First-principles data

| Formula | Symmetry | Case | Theory | Remark | Result |
|---|---|---|---|---|---|
| 4H-SiC | P63mc | vacancy of Si next to interstitial F, on the quasi-cubic site of Si, net spin 1 μB at charge -2 and 0 μB at charge -3 | r2SCAN | this method missed its lab check | triple acceptor level (2−/3−) above Ev 2.59 eV; triple acceptor level (2−/3−) below Ec 0.02 eV |
| diamond (carbon) | - | substitutional Cl dopant, total magnetic moment 2 μB for q = +1 and 3 μB for q = 0 | HSE06 | the spin is unsure | donor level (+/0) above Ev 2.69 eV; donor level (+/0) below Ec 2.61 eV |
| GaN (gallium nitride) | - | defect pair of a Mn atom occupying a Ga lattice site and a missing N atom, total magnetic moment 4 μB for q = +1 and 5 μB for q = 0, metastable configuration at q = +1 | HSE06 | - | donor level (+/0) above Ev 0.84 eV; donor level (+/0) below Ec 2.38 eV |
| cubic ordered Ga0.875Al0.125As | No. 216 | Mn atom occupying a Ga lattice site, ordered alloy, Wyckoff position 4a, coordinated by 4 As at an average distance of 2.46 Å | r2SCAN with HSE06 band edges | spin-orbit coupling matters here, and is left out; less sure for a partly filled d or f shell; this method missed its lab check | acceptor level (0/−) above Ev 0.29 eV; acceptor level (0/−) below Ec 1.20 eV |
| β-silicon nitride | No. 176 | defect pair of a P atom occupying a Si lattice site and an O interstitial, total magnetic moment 1 μB for q = -2 and 0 μB for q = -3, metastable configuration at q = -2 | DD-r2SCAN | it has rearranged away from the named sites; one charge is never the lowest (negative U) | triple acceptor level (2−/3−) above Ev 3.83 eV; triple acceptor level (2−/3−) below Ec 3.12 eV |
| orthorhombic HfO2 (hafnium oxide) | No. 29 | defect pair of a C atom occupying an O lattice site and an Y atom occupying a Hf lattice site, energetically preferred configuration in each charge state | DD-r2SCAN | its two charges lie on unlike sites or axes; not checked against measurements | donor level (+/0) above Ev 3.50 eV; pressure coefficient of the (+1/0) transition level relative to the valence band maximum -7 meV/GPa; ∂(E_CBM − ε(+1/0))/∂P 19 meV/GPa |
| Aurivillius-phase SrBi2Ta2O9 | Cmc21 | Ir on Sr's site | HSE06 | spin-orbit coupling matters here, and is left out; less sure for a partly filled d or f shell; the host's gap is unsure | triple donor level (3+/2+) above Ev 1.06 eV; triple donor level (3+/2+) below Ec 2.70 eV; double donor level (2+/+) above Ev 1.32 eV; double donor level (2+/+) below Ec 2.44 eV; transition level (+/−) above Ev 2.74 eV; transition level (+/−) below Ec 1.02 eV |
| AlN (aluminum nitride) | - | N interstitial, total magnetic moment 2 μB for q = +1 and 1 μB for q = 0 | HISS | this method missed its lab check | donor level (+/0) above Ev 2.67 eV; donor level (+/0) below Ec 3.95 eV |